Q: What does r²SCAN give for cubic carbon (space group Fd-3m) (in tension along [110], other stresses relaxed)?
A: The interatomic distance for the most elongated C–C neighbor pair under 12.5% tensile strain is 1.670 Å, the interatomic distance for the most elongated C–C neighbor pair under 15% tensile strain is 1.698 Å and the interatomic distance for the most elongated C–C neighbor pair under 17.5% tensile strain is 1.727 Å.